r²SCAN on r²SCAN+rVV10 geometries predicts that an N atom (in H3N2; bonded to 2 H and N, and to Rh of the surface) of the adsorbed product of the step N2H4 → NHNH2* + H* (N2H4 dissociates at a bond to H) on clean Rh(111) surface (areal coverage of 1.01 per square nanometer) (remark: the product may have lower forms) has a Bader atomic charge q(N) in the electronic ground state of -0.78 e, a N Bader charge (core-hole state, incl. hole charge) of -0.97 e and an adsorbate's uptake of Bader electrons in response to core ionisation (overstates the charge transfer) of 0.64. LAK predicts that HfSn (space group P2₁3) (at the r2SCAN equilibrium geometry) (remark: the lattice has imaginary phonons at 295 K in one or more functionals) has a ballistic-limit conductance per cross-sectional area, current crossing the (001) plane of 0.491 ×10¹⁵ S/m², a ballistic-limit conductance per cross-sectional area, current crossing the (110) plane of 0.493 ×10¹⁵ S/m² and a ballistic-limit conductance per cross-sectional area, current crossing the (111) plane of 0.492 ×10¹⁵ S/m². TASK on r²SCAN geometries predicts that the 4H polytype of SiC (P6₃mc) in which nitrogen occupies 1.56% of the silicon sites (7.6×10²⁰ dopants per cm³) (periodically repeated neutral dopants, k site coordinated by 4 C, r2SCAN lattice constants of the pristine host, site symmetry m, no SOC) (remark: not checked against measurements; another form is close in energy, and other methods may prefer it) has a calculated average position of the spin-majority impurity-derived gap band with respect to the valence band top of 0.94 eV, a calculated minimum energy E_min of the impurity-derived majority-spin gap states (vs. VBM) of 0.80 eV, a calculated top of the majority-spin in-gap impurity band relative to the VBM of 1.00 eV, an in-gap impurity band filling (majority spin) of 100 %, a N character of the majority-spin in-gap impurity band of 34 % and a weight on the first coordination shell of N of the majority-spin impurity band (IB) within the bandgap of 33 %. a mean-field microkinetic model on r²SCAN+rVV10//rev-vdW-DF2 (worse than guessing on published processes) predicts that three-step thermal ALD of Al₃Sc with ScI₃, Al(CH₃)₃ and H₂ pulses, in that order, on Al₃Sc(111) with mixed Al–Sc termination (doses: 10 Pa for 2 s then 100 Pa for 10 s then 100 Pa for 10 s, with 5 s purges) (remark: this model missed its lab check; saturation is unsure, as dense layers rebuild the surface; no growth of Al3Sc, with solid C favoured; that may be false, as this functional puts deposition too far uphill; the co-reactant alone keeps depositing its own metal; not yet steady) has a net Al GPC at 300 °C of 0.60 atoms/nm² and a net Sc GPC at 300 °C of 0.016 atoms/nm². r²SCAN+rVV10 gives (In, Ta) co-doped monoclinic ZrO₂ (P21/c) with 12.5% In and 12.5% Ta on the cation sites (fully relaxed Zr₂₄In₄Ta₄O₆₄ supercell, one special quasi-random structure) a mean static dielectric constant at fixed strain of 20.2, a minimum principal value of the static relative permittivity tensor at fixed strain of 16.3, an intermediate principal value of the clamped static dielectric tensor of 21.6 and a highest principal static relative permittivity at constant strain of 22.8. transition-state theory on rev-vdW-DF2//r²SCAN+rVV10 predicts that bis(ethylcyclopentadienyl)ruthenium adsorbed on a full inhibitor layer of HCOOH (bound by HCOOH → CHO2* + ½ H2; 6.7 per nm²), less one molecule per cell, on bare Cu(111) (1.48 nm² cell, gas at 10 Pa) (remark: not checked against measurements; with estimated vibrations) has a log10 θ_mol,eq (fractional, non-reactive) at 250 °C of -7.1. rev-vdW-DF2 predicts that Sc(CH3NC(CH3)NCH2)(Me-amd)2 adsorbed on Sc/Si-terminated ScSi(010) (axes c < a < b) (Me-amd: N,N'-dimethylacetamidinate) (remark: the program warned about an electronic state) has a shortest adsorbate-to-substrate Sc–Si bond distance of 2.87 Å, a shortest bond from adsorbate Sc to surface Sc of 3.35 Å, a shortest adsorbate-to-substrate C–Sc bond distance of 2.34 Å, a shortest adsorbate-to-substrate N–Sc bond distance of 2.26 Å, a longest Sc-N bond length in the adsorbate of 2.41 Å and a longest C-N bond length in the adsorbate of 1.47 Å. rev-vdW-DF2//r²SCAN+rVV10 gives the reaction Ru(tmm)(CO)3 → Ru(tmm)(CO)2* + CO* (Ru(tmm)(CO)3 = tricarbonyl(trimethylenemethane)ruthenium) at a full inhibitor layer of acetylacetone (enol) (bound by Hacac → C5H7O2* + H*; 2.6 per nm²), less one molecule per cell, on pristine C54-TiSi₂(001) (simulation cell cross-section 1.57 nm²) (remark: not checked against measurements; from a constrained structure, not a true saddle; the inhibitors move aside, over an unknown barrier; the slab has a lower form) an energy of the transition state with respect to the separated reactants of -1.33 eV, an activation barrier from the adsorbed state of 0.07 eV and an inhibitor-induced shift in transition-state energy (inhibited minus uninhibited surface, each at its best site) of 0.93 eV. ωB97X-D3(BJ) predicts that gaseous SeO2(OH)⁻ (singlet, anion of: hydroxodioxoselenium) has a minimum center–ligand bond length r(Se–O) of 1.633 Å, a maximum centre-to-ligand Se–O distance of 1.852 Å, a smallest O–Se–O valence angle of 97 ° and a widest angle at selenium between two Se–O bonds of 110 °. HSE06 on r²SCAN geometries gives an O atom (bonded to 4 In at 2.09 to 2.25 Å) in amorphous In-Ga-Zn-O (In:Ga:Zn = 10:1:1) (melt-quench model no. 3, without defects) (remark: such values missed their lab check; a learned potential made the glass) a NQCC C_Q for ¹⁷O of -2.98 MHz. PBE0-D3(BJ)/SMD//B3LYP-D4 predicts that HF attack on a Ga(OH)₂(H₂O)-PH₂ cluster representing GaP with Ga–P bond rupture in aqueous medium (with 6 more explicit water molecules and 1 mol dm⁻³ etchant, entering group attaches to the metal first, not the most favourable route found) (remark: this method missed its lab check; the metal has fewer neighbors than in many solids, so may react far more easily than its film; the metal may hold too few waters; ωB97M-V's barriers on metals are below measured ones) has a free energy of activation ΔG_act (25 °C, max. rise from reactants or any prior minimum) of 73.3 kJ/mol. ωB97X-D3(BJ) gives gaseous BCl2(NCO) (name: dichloro(isocyanato)borane) a zero point energy (ZPE) of 0.564 eV, a lowest harmonic frequency of 64 cm⁻¹ and a maximum harmonic vibrational wavenumber of 2378 cm⁻¹. a collision-limit estimate on r²SCAN-D4//PBE0-D3(BJ) gives the gas-phase reaction Zn(OEt)2 → Zn(OEt) + OEt (remark: not checked against measurements) a maximum possible log10 k∞ at 200 °C, k∞ in s⁻¹ of -16.0, a maximum possible log10 k∞ at 300 °C, k∞ in s⁻¹ of -9.7 and a maximum possible log10 k∞ at 400 °C, k∞ in s⁻¹ of -5.2. r2SCAN predicts that an O atom (neighbours Ga at 1.85 Å (which has 4 O), Ga at 1.89 Å (4 O), In at 2.03 Å (4 O); 2.65 Å from the defect) at an O vacancy (charge +1; the missing O was bonded to 1 In and 2 Ga; nearest metals Ga at 2.2 Å, In at 2.3 Å, Ga at 2.9 Å, In at 2.9 Å and Zn at 3.6 Å) in amorphous form of InGaZnO₄ (remark: a learned potential made the glass; this form is never the stable one in HSE06) has a local s spin magnetization inside the PAW sphere of 0.009 electrons and a p spin population ρ_p inside the atom's PAW sphere of 0.052 electrons. DD-r²SCAN predicts that N on C's site next to interstitial C in C (space group Fd-3m) (in its lowest form at each charge) has a (1+/0) level relative to the valence band maximum of 0.70 eV, a rate of change with pressure of E_T − E_V for the (+1/0) level of 0 meV/GPa and a d[E_C − ε(+1/0)]/dP of 5 meV/GPa. a collision-limit estimate on PBE0-D3(BJ) gives the gas-phase reaction WCl5I → WCl5 + I (remark: not checked against measurements; spin-orbit coupling is treated only roughly) a maximum possible log10 k∞ at 200 °C, k∞ in s⁻¹ of 8.6, a maximum possible log10 k∞ at 300 °C, k∞ in s⁻¹ of 10.0 and a maximum possible log10 k∞ at 400 °C, k∞ in s⁻¹ of 11.0.